First-principles data

Formula, Case, Functional, Remark, Result
bare (0001) face of ruthenium, "tetrakis(dimethylamido)titanium adsorbed on a full inhibitor layer of (dimethylamino)trimethylsilane (bound by SiMe3(NMe2) → SiC5H14N* + ½ H2; 1.9 per nm²), supercell area of 1.57 nm²", transition-state theory on r2SCAN+rVV10, not checked against measurements; with estimated vibrations, log10 of the rate coefficient for molecular desorption in s⁻¹ at 150 °C 12.0
bare TiN(100), "dicarbonyl(methylcyclopentadienyl)(nitrosyl)molybdenum adsorbed on a full inhibitor layer of butanethiol (bound by BuSH → C4H9S* + ½ H2; 5.6 per nm²), less one molecule per cell,, 1.78 nm² cell", transition-state theory on r2SCAN+rVV10, not checked against measurements; the reference layer relaxed to a lower form; with estimated vibrations, log10 of the rate coefficient for molecular desorption in s⁻¹ at 150 °C 12.3
amorphous SiO2 with 4.1 OH per nm², "MoO2Cl2 adsorbed on a full inhibitor layer of pivalic acid (bound by tBuCOOH + OH* → C5H9O2* + H2O; 2.8 per nm²), less one molecule per cell,, 1.45 nm² cell", transition-state theory on ωB97M-V//r2SCAN+rVV10, not checked against measurements; one patch of a glass that a learned potential made; the slab has a lower form; with estimated vibrations, log10 of the rate coefficient for molecular desorption in s⁻¹ at 250 °C 11.4; log10 of the rate coefficient for molecular desorption in s⁻¹ at 400 °C 12.9
Si(100)-(2×1) with H-Si-Si-H surface dimers (one H per dimer atom), "AsH3 adsorbed, supercell area of 1.18 nm²", transition-state theory on optB88-vdW//r2SCAN+rVV10, not checked against measurements, log10 of the rate coefficient for molecular desorption in s⁻¹ at 150 °C 12.7; log10 of the rate coefficient for molecular desorption in s⁻¹ at 250 °C 13.0
"native oxide of tungsten, modeled as amorphous WO3 with 4.1 OH per nm²", "tricarbonyl(trimethylenemethane)ruthenium adsorbed on a full inhibitor layer of trimethoxy(propyl)silane (bound by Si(nPr)(OMe)3 + H* → SiC5H13O2* + CH4O; 2.0 per nm²), supercell area of 1.46 nm²", transition-state theory on HSE06-D3(BJ)//r2SCAN+rVV10, not checked against measurements; one patch of a glass that a learned potential made; with estimated vibrations, log10 of the rate coefficient for molecular desorption in s⁻¹ at 150 °C 11.9
bare W(110), "tetrakis(dimethylamido)hafnium adsorbed on a full inhibitor layer of trimethylamine (bound by NMe3 → C3H8N* + ½ H2; 3.4 per nm²), less one molecule per cell,, 1.48 nm² cell", transition-state theory on rev-vdW-DF2//r2SCAN+rVV10, not checked against measurements; with estimated vibrations, log10 of the rate coefficient for molecular desorption in s⁻¹ at 150 °C 11.7
a-HfO2 (6.7 OH/nm²) after dissociative adsorption of MoOCl4 into MoOCl3* and Cl*, "H2 adsorbed, supercell area of 1.19 nm²", transition-state theory on ωB97M-V//r2SCAN+rVV10, not checked against measurements; one patch of a glass that a learned potential made; the precursor's own reaction is doubtful; the reference surface relaxed to a lower form, log10 of the rate coefficient for molecular desorption in s⁻¹ at 150 °C 11.9; log10 of the rate coefficient for molecular desorption in s⁻¹ at 250 °C 11.8; log10 of the rate coefficient for molecular desorption in s⁻¹ at 350 °C 11.7; log10 of the rate coefficient for molecular desorption in s⁻¹ at 450 °C 11.6
amorphous Al2O3 with 7.2 OH/nm², "bis(ethylbenzene)molybdenum adsorbed on a full inhibitor layer of acetic acid (bound by AcOH + OH* → C2H3O2* + H2O; 5.4 per nm²), less one molecule per cell,, supercell area of 1.11 nm²", transition-state theory on r2SCAN+rVV10, not checked against measurements; one patch of a glass that a learned potential made; the reference layer relaxed to a lower form; the slab has a lower form; with estimated vibrations, log10 of the rate coefficient for molecular desorption in s⁻¹ at 150 °C 12.0
bare Mo(110), "dicarbonyl(methylcyclopentadienyl)(nitrosyl)molybdenum adsorbed on a full inhibitor layer of butanethiol (bound by BuSH → C4H9S* + ½ H2; 5.9 per nm²), 1.54 nm² cell", transition-state theory on optB88-vdW//r2SCAN+rVV10, not checked against measurements; with estimated vibrations, log10 of the rate coefficient for molecular desorption in s⁻¹ at 150 °C 12.2
amorphous Si3N4 with 4.3 NH2 and 4.3 NH per nm², "MoO2Cl2 adsorbed on a full inhibitor layer of benzoic acid (bound by PhCOOH + NH2* → C7H5O2* + NH3; 4.3 per nm²), 1.16 nm² cell", transition-state theory on HSE06-D3(BJ)//r2SCAN+rVV10, not checked against measurements; one patch of a glass that a learned potential made; the slab has a lower form; with estimated vibrations, log10 of the rate coefficient for molecular desorption in s⁻¹ at 250 °C 12.9
bare (111) face of copper, "tetrakis(dimethylamido)hafnium adsorbed on a full inhibitor layer of hexanethiol (bound by HexSH → C6H13S* + ½ H2; 6.1 per nm²), less one molecule per cell,, supercell area of 1.48 nm²", transition-state theory on optB88-vdW//r2SCAN+rVV10, not checked against measurements; with estimated vibrations, log10 of the rate coefficient for molecular desorption in s⁻¹ at 150 °C 10.7; log10 of the rate coefficient for molecular desorption in s⁻¹ at 250 °C 12.3
"H/Si0.5Ge0.5(100)-(2×1) (two H per dimer, one on each atom)", "AsH3 adsorbed, supercell area of 1.22 nm²", transition-state theory on HSE06-D3(BJ)//r2SCAN+rVV10, not checked against measurements; one random arrangement of the alloy, log10 of the rate coefficient for molecular desorption in s⁻¹ at 150 °C 11.4; log10 of the rate coefficient for molecular desorption in s⁻¹ at 250 °C 12.0; log10 of the rate coefficient for molecular desorption in s⁻¹ at 350 °C 12.3; log10 of the rate coefficient for molecular desorption in s⁻¹ at 450 °C 12.6
amorphous InGaZnO4 with 6.9 OH per nm², "MoO2Cl2 adsorbed on a full inhibitor layer of butanethiol (bound by BuSH + OH* → C4H9S* + H2O; 5.2 per nm²), 1.16 nm² cell", transition-state theory on HSE06-D3(BJ)//r2SCAN+rVV10, not checked against measurements; one patch of a glass that a learned potential made; the slab has a lower form; with estimated vibrations, log10 of the rate coefficient for molecular desorption in s⁻¹ at 250 °C 12.9